{"compound": "C-doped Au Σ5 (210)[001] symmetric tilt grain boundary (fcc)", "system": "one impurity atom per 0.76 nm²", "method": "PBEsol", "remark": "only its sign in r2SCAN was checked against measurements", "solute-induced change in the work of separation per solute atom in the Rice-Wang model, lowest-energy site on either fracture surface (negative = embrittling) [eV]": -0.39}
{"compound": "Ni at the Ir(111)/β-Si3N4(0001) coincidence interface", "system": "A = 1.60 nm² per solute, coincidence lattice of 25:3 surface meshes, azimuthal rotation 30°, Si3N4 strained by 3.2% and 3.2%", "method": "PBEsol", "remark": "the same calculation in r2SCAN missed its lab check; an idealized interface, with no sites tried inside the Si3N4; the fracture surfaces are metastable", "Rice-Wang ΔW_sep per solute, solute retained on the cleaved Ir surface (< 0 embrittling) [eV]": 0.33}